N dangling bond (backed by two Si) with added H near the interface of Si3N4 on the polar faces of Al0.25Ga0.75N, 2.6 Å into the amorphous Si3N4 from interface 2, the N face, (000-1), of Al0.25Ga0.75N against Si3N4 by r2SCAN meta-GGA (remark: one site in one model; a lower structure may be missing; not checked against measurements) -> H binding energy (positive if bound) relative to interstitial H 5.7 Å into amorphous Si3N4, Fermi level at mid-gap of Al0.25Ga0.75N 1.52 eV